Within r²SCAN on HSE06 geometries, In on Zn's site next to a vacancy of Zn in wurtzite ZnO [P63mc] (charge +1, spin 1, about Cs symmetry, nucleus: Zn with 4 O at 1.94 to 2.00 Å, 2.0 Å from the atom with the most spin, mean of 2 alike, the lower in isotropic coupling's size of 2 such) (remark: the isotropic part lacks core polarization) is found to have an isotropic part of the zinc-67 hyperfine coupling of -10.1 MHz and a ⁶⁷Zn dipolar hyperfine coupling T (A∥ = a_iso + 2T) of -1.03 MHz.